| compound | space group | system | functional | remark | result |
|---|---|---|---|---|---|
| gaseous SiH(OMe)2⁻ | - | singlet, anion of: hydridodimethoxosilicon | ωB97X-D3(BJ) | - | zero-point energy 2.483 eV |
| Rh growth on Rh(111) by thermal ALD, half-cycle A: Rh(CH2CHCH2)3, half-cycle B: H2O2 | - | doses: 10 Pa for 2 s then 100 Pa for 10 s, with 5 s purges | a mean-field microkinetic model on RPBE//rev-vdW-DF2 (worse than guessing on published processes) | this model missed its lab check; depends on steps whose barriers are unknown; the model has no sink for the precursor's carbon, so any that stays limits growth; no growth of Rh; that may be false, as this functional puts deposition too far uphill | net growth per cycle (GPC) of Rh at 100 °C 0.00 atoms/nm²; net growth per cycle (GPC) of Rh at 200 °C 0.00 atoms/nm²; net growth per cycle (GPC) of Rh at 300 °C 0.00 atoms/nm²; net growth per cycle (GPC) of Rh at 400 °C -0.080 atoms/nm² |
| tetragonal Cu4Zr3Si6 | No. 139 | structure optimized with r2SCAN | PBEsol | - | ⟨v_F⟩ 5.90 ×10⁵ m/s |
| Cu(iPr-amd) adsorbed on Al-terminated θ-CuAl2(001) | - | iPr-amd: N,N'-diisopropylacetamidinate | detailed balance with unit sticking on optB88-vdW//rev-vdW-DF2 | the same calculation in rev-vdW-DF2 missed its lab check on binding energies | log10 of the rate constant for desorption in s⁻¹ at 200 °C -26.2; log10 of the rate constant for desorption in s⁻¹ at 300 °C -18.2; log10 of the rate constant for desorption in s⁻¹ at 400 °C -12.6 |
| excess hydrogen atom in a-Ti35Si22N43 | - | in one cell, at the highest saddle of the easiest endless path, with nearby atoms Si 1.63, Si 1.82, N 2.33 Å away, without zero-point energy | RPBE on rescaled r2SCAN geometries | not checked against measurements; for H in metallic glasses such barriers are mostly above the measured ones; a learned potential made the glass | E_a for permeation from H2(g) per atom 1.30 eV; activation barrier for diffusion 1.45 eV |
| rhombohedral lead zirconate titanate 50/50 | No. 160 | hydrogen substituting for oxygen (H_O), 9b site, 1 Ti and 1 Zr neighbors at an average distance of 2.05 Å | DD-RSH-CAM | - | distance between H and its nearest neighbor Ti in the +1 charge state 2.18 angstrom; off-center distance of the H dopant, charge state +1 0.09 angstrom; distance between H and its nearest neighbor Ti in the 0 charge state 2.08 angstrom; off-center distance of the H dopant, charge state 0 0.07 angstrom; distance between H and its nearest neighbor Ti in the -1 charge state 2.07 angstrom; off-center distance of the H dopant, charge state -1 0.57 angstrom |
| Pca2₁ ZrO2 with 6.25% Ge on the cation sites | - | (111) film with ε_xx = ε_yy = +1% in the film plane, one Zr30Ge2O64 SQS supercell, all polar units switched together via the tetragonal phase | LDA | the same calculation in r2SCAN+rVV10 missed its lab check; real films switch at far lower fields | homogeneous-switching coercive field from the path's steepest slope, forward 11.0 MV/cm; intrinsic E_c from the steepest slope of the path (backward) 8.5 MV/cm |
| low-density a-InGaZnO4 (ρ = 5.53 g/cm³) | - | Zn atom (bonded to 4 O; 3.69 Å from the defect) at an O vacancy (charge +2; the missing O was bonded to 2 In and 1 Ga; nearest metals In at 2.1 Å, In at 2.5 Å, Ga at 2.6 Å, Ga at 3.2 Å and Zn at 3.6 Å) | r²SCAN | not checked against measurements; a learned potential made the glass; includes a lasting rearrangement of the glass; without the cell's charged background, about 0.2 eV higher per unit of positive charge; with the core hole its sign may differ | Zn 1s binding energy shift without final-state effects, relative to the Zn average in the defect-free film -0.08 eV; initial-state zinc 1s core-electron binding energy minus that of the same atom without the defect 0.08 eV |
| H/Si(110) surface, H-covered everywhere but the reaction site | - | reaction SiH3CH3(g) → SiH2CH3* + H* (dissociative adsorption) at two bonded surface atoms (bare Si and bare Si), surface supercell of 1.25 nm² | RPBE//r2SCAN+rVV10 | not checked against measurements | adsorption energy before reaction (negative if bound) 0.10 eV; energy of reaction, from isolated reactants to product -1.63 eV |
| cubic diamond (carbon) | - | carbon-vacancy-assisted migration of carbon-site nitrogen, path: the lowest for long-range travel, charge 0 | r²SCAN | this method missed its lab check | ΔV_m (> 0 if the migration barrier rises under compression) -1.9 Å³; strain derivative of the migration barrier for biaxial strain in the (001) plane (tensile positive), minimum over orientations 73 meV/%; dE_m/dε for in-plane biaxial strain, (001) plane (ε > 0 in tension, max. over orientations) 108 meV/%; minimum strain derivative of the migration barrier over orientations, uniaxial stress along [110] (tensile strain positive) -121 meV/%; upper limit over orientations of the slope of hopping barrier versus tensile strain, uniaxial loading along [110] 222 meV/% |
| formation of neutral [Ce(C2O4)(OH)(H2O)4] plus H2O and H⁺ from the [Ce(C2O4)(H2O)6]⁺ cation in water | - | ligand, in any protonation state: oxalate | r2SCAN-D4/SMD//B3LYP-D4 with no outer waters and a literature proton hydration energy | the same calculation in ωB97M-V/SMD missed its lab check; the method's mean absolute error on like measurements is 4.0 log units; a structure keeps a stray imaginary mode; Ce's f orbital was held fixed, which can move it by several kJ/mol | −log₁₀ K_a (T = 25 °C) 9.1 |
| amorphous In-Ga-Zn oxide (In:Ga:Zn = 1:3:6) | - | Ga atom (neighbours O at 1.83, 1.83, 1.86 and 1.89 Å; nearest metal Zn at 2.74 Å; 4.77 Å from the defect) at an O vacancy (charge +1; the missing O was bonded to 2 Ga and 1 Zn; nearest metals Ga at 1.7 Å, Zn at 2.6 Å, Zn at 3.1 Å, Ga at 3.2 Å and Zn at 3.5 Å) | LAK on r2SCAN geometries | not checked against measurements; a learned potential made the glass; the isotropic part lacks core polarization; this form is never the stable one in HSE06 | Ga-69 isotropic HFCC 84.4 MHz; principal ⁶⁹Ga hyperfine coupling constant of smallest magnitude 81.1 MHz; ⁶⁹Ga hyperfine principal value (intermediate in magnitude) 81.6 MHz; ⁶⁹Ga hyperfine tensor eigenvalue of greatest magnitude 90.4 MHz |
| zinc-blende boron monophosphide | - | antimony substituting for phosphorus (Sb_P), under the most favourable growth conditions for the dopant, Δμ_Sb = 0 eV and Δμ_P = -0.7 eV relative to the elemental phases | r2SCAN with HSE06 band edges | not checked against measurements | formation energy at the VBM for charge state 0 1.99 eV; formation energy with the Fermi level at midgap 1.99 eV |
| SiBr3Cl on Si-terminated C54-TiSi2(111) | - | - | detailed balance with unit sticking on optB88-vdW//rev-vdW-DF2 | the same calculation in rev-vdW-DF2 missed its lab check on binding energies | log10 of the rate constant for desorption in s⁻¹ at 200 °C 11.3; log10 of the rate constant for desorption in s⁻¹ at 300 °C 12.2; log10 of the rate constant for desorption in s⁻¹ at 400 °C 12.8 |
| the gas-phase dissociation Rh(allyl)(CO)3 → Rh(CO)3 + allyl | - | - | r2SCAN-D4//ωB97X-D3(BJ) | not checked against measurements | bond dissociation energy D_0 2.20 eV |
| reaction Mo((CH3)3CN)2(N(CH3)2)2(g) + 2 BH3(g) → Mo(s) + 2 BH2N(CH3)2(g) + 3 C2H4(g) + 2 HCN(g) + 3 H2(g) | - | - | r2SCAN+rVV10//rev-vdW-DF2 | this method missed its lab check, putting depositions too far uphill | electronic energy of reaction 3.99 eV; free energy of reaction, ΔG_r, at 200 °C and a partial pressure of 1 bar for each gas -1.57 eV; free energy of reaction, ΔG_r, at 300 °C and a partial pressure of 1 bar for each gas -2.57 eV; free energy of reaction, ΔG_r, at 400 °C and a partial pressure of 1 bar for each gas -3.57 eV |